{"compound": "GeSe₂ glass", "system": "one Kr atom, bottleneck of one cell, d(center–nearest atom) = 2 Å in the unperturbed host, guest–host d_min = 3.25 Å for Kr···Se", "method": "r²SCAN on r²SCAN+rVV10 geometries", "remark": "not checked against measurements; a learned potential made the glass; one of the path's saddles is unconfirmed, so the barrier may be too low", "permeation energy barrier ΔE_perm (top of the easiest pathway through the glass, with the free gas as zero) [eV]": 1.19, "bottleneck energy of the easiest diffusion path through the glass, relative to the most stable site [eV]": 1.09}
{"compound": "diffusion of the interstitial N along the Σ5 (310)[001] symmetric tilt grain boundary in θ-CuAl2", "method": "PBEsol", "remark": "not checked against measurements", "defect formation energy at the boundary minus that of the same defect in bulk CuAl₂ [eV]": -0.15}
{"compound": "the reaction MoOCl* → MoCl* + O* on Mo/Si-terminated tetragonal MoSi2(110)", "method": "harmonic transition-state theory on rev-vdW-DF2", "remark": "this method missed its lab check on barriers; the saddle has no imaginary mode on a rigid slab", "log₁₀ of the forward rate constant kf (s⁻¹) at 200 °C": -1.4, "log₁₀ of the forward rate constant kf (s⁻¹) at 300 °C": 1.1, "log₁₀ of the forward rate constant kf (s⁻¹) at 400 °C": 2.8, "log10 of the reverse rate constant in s⁻¹ at 300 °C, per site at unit coverages": 7.2}
{"compound": "(010) β-Ga₂O₃ hydroxylated to 5.8 bridging and 5.8 terminal OH/nm²", "system": "N atom (in C9H17N2Zr; bonded to 2 C and Zr) of the adsorbed product of the step O-H* + ZrCp(NMe2)3 → O-Zr(C5H5)(NMe2)2* + HNMe2, at a coverage of 0.73/nm²", "method": "PBEsol ΔSCF on r²SCAN+rVV10 geometries", "remark": "its lab check passed, but had no case like this; the product may have lower forms", "N 1s BE (vs. E_vac of the adsorbate-free surface, one-point calibration to experiment) [eV]": 402.63}
{"compound": "monoclinic zirconium dioxide", "space_group": "P2₁/c", "system": "nearest-neighbor Ga_Zr–Ga_Zr pair, charge -1, spin 1/2, about C1 symmetry, nucleus: O with 4 Zr at 2.15 to 2.29 Å, 2.85 Å from the atom with the most spin", "method": "DD-PBE0 on HSE06 geometries", "remark": "this charge is never the stable one", "Fermi contact hyperfine coupling a_iso of ¹⁷O [MHz]": -3.10, "anisotropic part b of the ¹⁷O hyperfine interaction (A∥ = a_iso + 2b) [MHz]": -2.93, "¹⁷O CQ [MHz]": 0.66, "site spin magnetisation (Voronoi-cell integration) [electrons]": 0.014}
{"compound": "amorphous SiO₂ surface model (OH coverage = 4.1 nm⁻²)", "system": "band of the Si-O stretch of OH bonded to Si (mixed with the motion of the slab's own bonds; the 2nd highest in wavenumber of 3 such; 2 modes per cell) at the reacting site after the step O-H* + HfCl4 → O-HfCl3* + HCl, 1.5 nm² supercell", "method": "PBEsol", "remark": "one small patch, and a learned potential made the glass; the product may have lower forms", "avg. bond length (stretching bonds) [angstrom]": 1.617}
{"compound": "COOH on the (0001) surface of ruthenium precovered with 9.8 oxygen atoms per nm²", "system": "1.02 nm² surface supercell", "method": "rev-vdW-DF2", "q_ads (Bader) [e]": -0.28, "work function shift upon adsorption [eV]": -0.61, "upper end of the adsorbate's harmonic vibrational spectrum [cm^-1]": 3507}
{"compound": "solid La(C13H28N3)(C5H5)2 (C13H28N3 has SMILES CC(C)N=C([N-]C(C)C)N(C(C)C)C(C)C)", "system": "molecular crystal, space group P21/c, Z = 4 in the primitive cell, hypothetical structure based on the Y analogue", "method": "r²SCAN+rVV10//rev-vdW-DF2", "remark": "the same calculation in rev-vdW-DF2 missed its lab check on differences between like compounds", "electronic sublimation energy (no vibrational corrections) [kJ mol⁻¹]": 147.9, "subl. enthalpy (298 K, ΔE_static − 2RT approximation) [kJ mol⁻¹]": 143.0}
{"compound": "a-InGaZnO (In:Ga:Zn = 3:1:1)", "system": "In atom (bonded to 4 O and 1 H; to 5 O without the defect; 1.99 Å from the defect) at an O vacancy holding one H (charge +1; as H on metal; the missing O was bonded to 2 In and 1 Ga; nearest metals Ga at 1.8 Å, In at 2.1 Å, In at 2.6 Å, In at 3.2 Å and In at 3.7 Å)", "method": "HSE06 on r²SCAN geometries", "remark": "such values missed their lab check, which had only other elements; a learned potential made the glass", "C_Q(¹¹⁵In) [MHz]": -318}
{"compound": "bare, unpassivated (101̄0) AlN", "system": "C atom (in C6O5W; bonded to W, and to N of the surface) of reacted W(CO)6 (split into C6O5W (on Al and N) and O (on Al)), at a coverage of 1.08/nm²", "method": "HSE06 ΔSCF on r²SCAN+rVV10 geometries", "remark": "its lab check passed, but had no case like this; other products may be lower; less sure, as electrons probably drifted into a level that the hole pulls down", "C 1s BE (vs. E_vac of the adsorbate-free surface, one-point calibration to experiment) [eV]": 290.69}
{"compound": "single titanium adatom at an A-type step, with its square microfacet, on Co(0001)", "method": "RPBE", "remark": "the same calculation in r2SCAN+rVV10 missed its lab check on barriers", "diffusion barrier for hops on the terrace above the step [eV]": 0.159, "step-edge diffusion barrier (hopping along the step's foot) [eV]": 0.220, "activation energy for step descent via the exchange mechanism, starting at the upper edge [eV]": 0.316, "EES (exchange), descent saddle relative to terrace saddle [eV]": 0.503}
{"compound": "wurtzite ZnO co-doped with Li (16.7% of cation sites) and Ga (16.7% of cation sites)", "system": "stress-free, Zn₃₂Li₈Ga₈O₄₈ SQS supercell, one configuration", "method": "r2SCAN", "remark": "the same calculation in r2SCAN+rVV10 missed its lab check", "ε∞ perpendicular to c": 3.96, "ε∞ (E ∥ c)": 4.05}
{"compound": "H/Si(100)-(2×1) at 1 ML coverage (one H on each dimerized Si)", "system": "band of the C-C stretch of CH bonded to two C (mixed with the bend of CH bonded to two C; 2 modes per cell) at the reacting site after the step Si-H* + Ir(acac)3 → Si-Ir(acac)2* + Hacac, 1.2 nm² supercell", "method": "r²SCAN+rVV10", "remark": "the product may have lower forms", "avg. bond length (stretching bonds) [angstrom]": 1.401, "interatomic force constant along the bond axis, from the Cartesian Hessian [eV/Å²]": 28.0, "contrib. of named motion to band [%]": 47}
{"compound": "the aqueous cleavage of the Si-Br bond of Si(SiH3)3-Br (a cluster model of silicon after a halogen's etch) by F⁻", "system": "1 further explicit water, etchant at 1 mol/L, associative path", "method": "r²SCAN-D4/SMD//B3LYP-D4", "remark": "this method missed its lab check; rough, as its top isn't a saddle; with so few waters the barrier may be far off", "Gibbs free energy barrier at 25 °C (largest rise from the reactants or any preceding minimum) [kJ mol⁻¹]": 21.7, "log10 of the pseudo-first-order Eyring rate constant per bond in s⁻¹ at 25 °C and 1 mol/L etchant": 9.0}
{"compound": "amorphous oxide of Ga and Zn in the atomic ratio 1:1", "system": "O atom (bonded to 1 Ga and 3 Zn; 3.23 Å from the defect) at an O vacancy holding one H (charge +1; as H on metal; the missing O was bonded to 1 Ga and 2 Zn; nearest metals Zn at 1.7 Å, Zn at 2.0 Å, Ga at 2.9 Å, Ga at 3.0 Å and Ga at 3.4 Å)", "method": "HSE06 on r²SCAN geometries", "remark": "such values missed their lab check; a learned potential made the glass", "¹⁷O quadrupolar coupling constant C_Q [MHz]": 2.29}
{"compound": "WOF₄ + Al(C₂H₅)₃ → WO(C₂H₅)F₃ + Al(C₂H₅)₂F ligand-exchange transition state in the gas phase", "system": "step 2 of 2 along the singlet reaction coordinate", "method": "ωB97X-D3(BJ)", "r(W–F) of the scissile bond [angstrom]": 2.27, "tungsten-fluorine bond order from Mayer analysis for the bond that the reaction breaks": 0.27, "r(Al–C) of the scissile bond [angstrom]": 2.42, "aluminum-carbon bond order from Mayer analysis for the bond that the reaction breaks": 0.27, "d(W–C) for the bond formed by the reaction [angstrom]": 2.22, "MBO(W–C) for the bond formed during the reaction": 0.84}
{"compound": "amorphous oxide of In and Ga in the atomic ratio 1:5", "system": "Ga atom (bonded to 4 O; 3.30 Å from the defect) at interstitial H (charge +1; as a hydroxyl; nearest metals Ga at 2.3 Å, In at 2.6 Å, Ga at 2.7 Å, In at 2.9 Å and In at 2.9 Å)", "method": "r2SCAN", "remark": "not checked against measurements; a learned potential made the glass; without the cell's charged background, about 0.2 eV higher per unit of positive charge; with the core hole its sign may differ", "initial-state gallium 1s core-electron binding energy minus its mean value in the film without defects [eV]": 0.55, "initial-state ΔBE(Ga 1s) vs. the same atom without the defect [eV]": 0.04}
{"compound": "layered hexagonal phase of ZnS with a cadmium cation fraction of 33.3%, constrained to stay flat", "system": "stress-free, Zn₃₂Cd₁₆S₄₈ SQS supercell, one configuration", "method": "r²SCAN+rVV10", "volume/cation [Å³]": 41.86, "axial ratio c/a": 1.421}
{"compound": "amorphous oxide of In and Ga in the atomic ratio 1:2", "system": "In atom (bonded to 6 O; 3.67 Å from the defect) at interstitial H (charge -1; as a hydroxyl; nearest metals Ga at 2.5 Å, Ga at 2.5 Å, Ga at 2.5 Å, Ga at 2.6 Å and In at 2.8 Å)", "method": "r2SCAN", "remark": "such values missed their lab check, which had only other elements; a learned potential made the glass; metals trap two of the electrons, and in HSE06 such forms are almost never as stable as charge +1; includes a lasting rearrangement of the glass", "C_Q(¹¹⁵In) [MHz]": -164, "quadrupolar asymmetry parameter ηQ": 0.60}
{"compound": "otherwise adsorbate-free Si(001) 2×1 surface with one P atom in the subsurface directly under the adsorption site", "system": "reaction SiH2Cl* → SiHCl* + H* (decomposition of an adsorbed fragment; the group's H moves to a surface Si atom that is three or more bonds from its site, and its Si atom bonds to a surface Si atom that is two bonds from its site) at the two atoms of one dimer (Si-SiH2Cl and Si-Cl), surface cell area 2.36 nm²", "method": "transition-state theory on HSE06-D3(BJ)//r²SCAN+rVV10", "remark": "r2SCAN+rVV10 missed its lab check on barriers; a bare dimer is flat rather than buckled in some state; a spin crossing wasn't calculated; its electronic state is in doubt; the reference surface relaxed to a lower form", "log10 of the rate coefficient for crossing the barrier, in s⁻¹, at 400 °C": 5.7, "log10 of the rate coefficient for crossing the barrier, in s⁻¹, at 600 °C": 7.4}
{"compound": "amorphous oxide of In and Ga in the atomic ratio 1:1", "system": "O atom (bonded to 1 In and 2 Ga; 1.59 Å from the defect) at interstitial H (charge +1; as a hydroxyl; nearest metals Ga at 2.4 Å, In at 2.6 Å, In at 2.6 Å, In at 2.7 Å and In at 2.9 Å)", "method": "HSE06 on r²SCAN geometries", "remark": "such values missed their lab check; a learned potential made the glass", "¹⁷O quadrupolar coupling constant C_Q [MHz]": 3.26}
{"compound": "amorphous In-Ga-Zn oxide (In:Ga:Zn = 4:1:1)", "system": "O atom (bonded to 1 In, 1 Ga and 2 Zn; 3.13 Å from the defect) at an O vacancy (charge 0; the missing O was bonded to 2 In, 1 Ga and 1 Zn; nearest metals Zn at 1.7 Å, Ga at 2.0 Å, In at 2.4 Å, In at 2.6 Å and Ga at 3.2 Å)", "method": "r2SCAN", "remark": "such values missed their lab check; a learned potential made the glass", "¹⁷O quadrupolar coupling constant C_Q [MHz]": 2.57, "quadrupolar asymmetry parameter ηQ": 0.49}
{"compound": "Ca-doped polar orthorhombic HfO₂ (Pca2₁) with Ca on 6.25% of cation sites and charge-compensating vacancies on 3.12% of O sites", "system": "coherent with the (001) plane of the polar phase at -2% biaxial strain, in its own most stable orientation, one SQS supercell (Hf₃₀Ca₂O₆₂)", "method": "PBEsol", "remark": "not checked against measurements", "shortest pseudocubic lattice parameter [angstrom]": 4.921, "bpc (apc ≤ bpc ≤ cpc) [angstrom]": 5.133, "pseudocubic long-axis length [angstrom]": 5.265}
{"compound": "monoclinic hafnia", "system": "nearest-neighbor W_Hf–V_O pair, on O bonded to 3 Hf at 2.08 Å on average, magnetization 3 μB per cell at charge -1 and 2 μB per cell at charge -2", "method": "HSE06", "remark": "the spin is unsure; such values missed their lab check", "structural relaxation energy of the q = -1 state from the atomic positions of the q = -2 state [eV]": 0.98, "Huang–Rhys S of the final charge state -1 after a vertical transition at the geometry of charge state -2": 31, "effective vibrational quantum ħΩ at charge -1 along the generalized coordinate Q between charge states -1 and -2 [meV]": 25, "structural relaxation energy of the q = -2 state from the atomic positions of the q = -1 state [eV]": 1.01, "Huang–Rhys S of the final charge state -2 after a vertical transition at the geometry of charge state -1": 29, "effective vibrational quantum ħΩ at charge -2 along the generalized coordinate Q between charge states -1 and -2 [meV]": 29}